First-principles data

formula, case, method, remark, isotropic ¹³⁹La hyperfine coupling a [MHz], axial ¹³⁹La hyperfine coupling b (A∥ = a + 2b) [MHz]
hexagonal La2O3, "(Vac_{O} + Al_{La}) complex, charge -2, spin 1, on the O site with 4 La at a mean 2.39 Å, about C1 symmetry, nucleus: La with 7 O at 2.32 to 2.73 Å, 6.76 Å from the atom with the most spin", PBEsol on HSE06 geometries, "hardly checked against measurements for such a metal; the ground state is unsure; probably depends on the cell's size; the orbital term is left out, and may be large; the isotropic part lacks core polarization", 16.4, -0.33